DFT results

K atom adsorbed on the surface of a freestanding 1T-PtS2 monolayer by HSE (remark: such sites, shapes and spins missed their lab check) → h_K above the outer atomic plane (q = 0) 2.32 Å, Q_B(K) at q = 0 0.90 e, overall spin moment when the charge is -1 0.0 Bohr magnetons, nearest-neighbour K–S distance in charge state -1 3.00 Å, h_K above the outer atomic plane (q = -1) 2.09 Å, Q_B(K) at q = -1 0.86 e